Calculated properties

DFT (r2SCAN) predicts that the bismuth zinc fluoride Bi₂ZnF₈ (space group C2/m, No. 12) has a calculated band gap of 5.09 eV.
hybrid DFT (HSE06) gives the magnesium manganese tungsten oxide MgMnWO₆ (space group P4₂nm, No. 102) a calculated band gap of 2.33 eV.